Calculated properties

the reaction RhCl(PF3)2* + Al* → Rh(PF3)2* + AlCl* on Rh(211); harmonic transition-state theory on rev-vdW-DF2 (remark: this method missed its lab check on barriers; a bond is so stretched that an adsorbate may be little more than its pieces; the barrier may be far too high, as the path may not begin at the reactant's lowest pose; the path may not begin at the reactant's pose; further bonds break past the saddle); log10 of the forward reaction rate per site in s⁻¹ at unit coverages and 200 °C: 4.5; log10 of the forward reaction rate per site in s⁻¹ at unit coverages and 300 °C: 5.9; log10 of the forward reaction rate per site in s⁻¹ at unit coverages and 400 °C: 6.9